Al<sub>5</sub>AsSb<sub>4</sub> (R3m), under 1.5 GPa by PET-MAD-S 1.6 (machine-learned potential) → κ<sub>l</sub>,avg (300 K) 29.18 W m-1 K-1, κ<sub>L</sub> (⊥ c, 300 K) 31.67 W m-1 K-1, mean κ<sub>lat</sub> of the monoisotopic crystal at T = 300 K 29.64 W m-1 K-1
AlGaO<sub>3</sub> (R-3) by PET-OMat-S (machine-learned potential) → κ<sub>l</sub>,avg (300 K) 12.35 W m-1 K-1, κ<sub>L</sub> (⊥ c, 300 K) 11.81 W m-1 K-1, c-axis component of the lattice thermal conductivity tensor at 300 K 13.44 W m-1 K-1, mean κ<sub>lat</sub> of the monoisotopic crystal at T = 300 K 12.44 W m-1 K-1
CCdN<sub>2</sub> (R-3m), (11-20) biaxial strain, ε = +1.5% by PET-OMat-S (machine-learned potential) → κ<sub>l</sub>,avg (300 K) 3.388 W m-1 K-1, κ<sub>L</sub> (⊥ c, 300 K) 2.962 W m-1 K-1, c-axis component of the lattice thermal conductivity tensor at 300 K 4.238 W m-1 K-1, mean κ<sub>lat</sub> of the monoisotopic crystal at T = 300 K 3.405 W m-1 K-1
rhombohedral perovskite GaLaO<sub>3</sub>, under 10 GPa by PET-OMat-S (machine-learned potential) → κ<sub>l</sub>,avg (300 K) 3.849 W m-1 K-1, κ<sub>L</sub> (⊥ c, 300 K) 3.558 W m-1 K-1, c-axis component of the lattice thermal conductivity tensor at 300 K 4.432 W m-1 K-1, mean κ<sub>lat</sub> of the monoisotopic crystal at T = 300 K 3.860 W m-1 K-1
HfO<sub>4</sub>Zn<sub>2</sub> (Imma) by GGA-PBEsol (remark: doubtful: two programs disagree under PBEsol) → κ<sub>l</sub>,avg (300 K) 5.775 W m-1 K-1, mean κ<sub>lat</sub> of the monoisotopic crystal at T = 300 K 5.816 W m-1 K-1
zinc-blende CdS by r2SCAN meta-GGA (remark: doubtful) → κ<sub>l</sub>,avg (300 K) 15.84 W m-1 K-1, mean κ<sub>lat</sub> of the monoisotopic crystal at T = 300 K 16.73 W m-1 K-1; vs experiment: CdS (P63mc): thermal conductivity = 20 W/(m K) (300 K, approximate)
akimotoite (MgO<sub>3</sub>Si) (R-3) by PET-OMat-S (machine-learned potential) → κ<sub>l</sub>,avg (300 K) 20.02 W m-1 K-1, κ<sub>L</sub> (⊥ c, 300 K) 22.11 W m-1 K-1, c-axis component of the lattice thermal conductivity tensor at 300 K 15.82 W m-1 K-1, mean κ<sub>lat</sub> of the monoisotopic crystal at T = 300 K 20.35 W m-1 K-1; vs experiment: MgO3Si (enstatite, Pbca): thermal conductivity = 4.47 W/(m K) (293 K), thermal conductivity = 4.34 W/(m K) (293 K)
Ga<sub>2</sub>O<sub>3</sub> (R3m) by PET-OMat-S (machine-learned potential) → κ<sub>l</sub>,avg (300 K) 5.818 W m-1 K-1, κ<sub>L</sub> (⊥ c, 300 K) 5.765 W m-1 K-1, c-axis component of the lattice thermal conductivity tensor at 300 K 5.924 W m-1 K-1, mean κ<sub>lat</sub> of the monoisotopic crystal at T = 300 K 5.841 W m-1 K-1; vs experiment: Ga2O3 (β, C2/m): thermal conductivity = 20 W/(m K), thermal conductivity = 21 W/(m K)
GeO<sub>4</sub>Ti (Cmmm) by r2SCAN meta-GGA (remark: doubtful: two programs disagree under PBEsol) → κ<sub>l</sub>,avg (300 K) 23.91 W m-1 K-1, mean κ<sub>lat</sub> of the monoisotopic crystal at T = 300 K 24.38 W m-1 K-1
InN<sub>3</sub>Sc<sub>2</sub> (P-3m1), uniaxial strain ∥ [0001]: -0.5% by PET-OMat-S (machine-learned potential) → κ<sub>l</sub>,avg (300 K) 10.29 W m-1 K-1, κ<sub>L</sub> (⊥ c, 300 K) 11.52 W m-1 K-1, c-axis component of the lattice thermal conductivity tensor at 300 K 7.827 W m-1 K-1, mean κ<sub>lat</sub> of the monoisotopic crystal at T = 300 K 10.29 W m-1 K-1
CaSnTe<sub>2</sub> (R-3m) by r2SCAN meta-GGA (remark: doubtful) → κ<sub>l</sub>,avg (300 K) 1.727 W m-1 K-1, κ<sub>L</sub> (⊥ c, 300 K) 1.687 W m-1 K-1, c-axis component of the lattice thermal conductivity tensor at 300 K 1.809 W m-1 K-1, mean κ<sub>lat</sub> of the monoisotopic crystal at T = 300 K 1.748 W m-1 K-1
Mg5ZnO6 (P-3m1) by PET-OMat-S (machine-learned potential) → κ<sub>l</sub>,avg (300 K) 11.22 W m-1 K-1, κ<sub>L</sub> (⊥ c, 300 K) 13.15 W m-1 K-1, c-axis component of the lattice thermal conductivity tensor at 300 K 7.356 W m-1 K-1, mean κ<sub>lat</sub> of the monoisotopic crystal at T = 300 K 11.69 W m-1 K-1
BaNaP (P4/nmm) by r2SCAN meta-GGA → κ<sub>l</sub>,avg (300 K) 2.152 W m-1 K-1, κ<sub>L</sub> (⊥ c, 300 K) 2.369 W m-1 K-1, c-axis component of the lattice thermal conductivity tensor at 300 K 1.717 W m-1 K-1, mean κ<sub>lat</sub> of the monoisotopic crystal at T = 300 K 2.157 W m-1 K-1
AlIn<sub>5</sub>N<sub>6</sub> (P31m) by PET-OMat-S (machine-learned potential) → κ<sub>l</sub>,avg (300 K) 46.72 W m-1 K-1, κ<sub>L</sub> (⊥ c, 300 K) 45.16 W m-1 K-1, c-axis component of the lattice thermal conductivity tensor at 300 K 49.82 W m-1 K-1, mean κ<sub>lat</sub> of the monoisotopic crystal at T = 300 K 47.04 W m-1 K-1
BaO<sub>3</sub>Ti (P2<sub>1</sub>/m) by PET-MAD-S 1.6 (machine-learned potential) → κ<sub>l</sub>,avg (300 K) 2.352 W m-1 K-1, mean κ<sub>lat</sub> of the monoisotopic crystal at T = 300 K 2.357 W m-1 K-1; vs experiment: BaO3Ti (P4mm): thermal conductivity = 6.2 W/(m K) (300 K)
rhombohedral Al<sub>4</sub>C<sub>3</sub>, (10-10) biaxial strain, ε = -2% by PET-OMAD-S (machine-learned potential) → κ<sub>l</sub>,avg (300 K) 23.29 W m-1 K-1, κ<sub>L</sub> (⊥ c, 300 K) 25.84 W m-1 K-1, c-axis component of the lattice thermal conductivity tensor at 300 K 18.20 W m-1 K-1, mean κ<sub>lat</sub> of the monoisotopic crystal at T = 300 K 23.35 W m-1 K-1